DFT results

According to evGW@r2SCAN, Tl3TeBr (space group C2/m) (+3% biaxial strain in the (100) plane, other dimensions held) has a calculated band gap of 1.26 eV.
According to GW (G0W0@HSE06), YAlN2 (yttrium aluminum nitride) (space group P2/m) has a calculated band gap of 1.94 eV.
According to AK13, Zn5S2SeTe2 (space group R3m) (+1% uniaxial strain along [1-100]) has a calculated band gap of 1.56 eV.
At the SCAN level, ScNbCo4 (space group F-43m) (-1% biaxial strain in the (110) plane) shows a calculated band gap of 0.00 eV.